Simulation summary

formula & method & remark & result \\
\hline
amorphous Ge27As12Sb10Te51 & r2SCAN+rVV10 & a learned potential made the glass & density 5.443 g/cm³; Young's modulus 22.5 GPa; mean coordination 2.80; mean bond length 2.684 Å; formation energy 0.0512 eV/atom \\
amorphous AlSiTiOx (Al:Si:Ti = 66:17:17) & r2SCAN+rVV10 & a learned potential made the glass & density 3.117 g/cm³; Young's modulus 130 GPa; mean coordination of the cations 4.60; mean bond length 1.806 Å; formation energy -3.17 eV/atom \\
amorphous tantalum germanium oxide (Ge/(Ta+Ge) = 0.23) & r2SCAN+rVV10 & a learned potential made the glass & density 6.655 g/cm³; Young's modulus 86.5 GPa; mean coordination of the cations 5.28; mean bond length 1.914 Å; formation energy -2.76 eV/atom \\
amorphous Sn–Ge–Te–Se (11 at.% Sn, 24 at.% Ge, 27 at.% Te and 38 at.% Se) & r²SCAN & a learned potential made the glass & static dielectric constant 22.9 \\
amorphous HfZrTaOx (Hf:Zr:Ta = 37:37:26) & r2SCAN with HSE06's shift & a learned potential made the glass & calculated Tauc gap 4.95 eV; refractive index at 633 nm 2.147 \\
amorphous Ag25Te66Se9 & r2SCAN+rVV10 & a learned potential made the glass & density 6.638 g/cm³; Young's modulus 29.9 GPa; mean coordination 3.83; mean bond length 2.855 Å; formation energy 0.0429 eV/atom \\
amorphous Sn71Si29 oxide & r2SCAN with HSE06's shift & a learned potential made the glass & refractive index at 633 nm 1.881 \\
amorphous Fe–Co–B–P (51 at.% Fe, 12 at.% Co, 26 at.% B and 11 at.% P) & r²SCAN & a learned potential made the glass & density 6.962 g/cm³; mean coordination 11.6; mean bond length 2.398 Å; formation energy -0.0861 eV/atom \\
amorphous In38Zn37Si25 oxide & r2SCAN+rVV10 & a learned potential made the glass & density 5.243 g/cm³; Young's modulus 91.7 GPa; mean coordination of the cations 4.73; mean bond length 1.992 Å; formation energy -2.07 eV/atom \\
amorphous SiPGeOx (Si:P:Ge = 68:23:9) & r²SCAN & a learned potential made the glass & static dielectric constant 4.36 \\
amorphous As–Te–Se (49 at.% As, 40 at.% Te and 11 at.% Se) & r2SCAN with HSE06's shift & a learned potential made the glass & refractive index at 1550 nm 4.267 \\
amorphous AlPNaOx (Al:P:Na = 62:25:13) & r2SCAN with HSE06's shift & a learned potential made the glass & calculated Tauc gap 6.25 eV; refractive index at 633 nm 1.563 \\